DFT results

compound; symmetry; method; mixing enthalpy with respect to P2/m Rb₂KInBr₄ and P2/m Rb₂KInI₄ [meV atom⁻¹]
Rb₂KInI₂Br₂; P2/m, No. 10; LAK; 21.37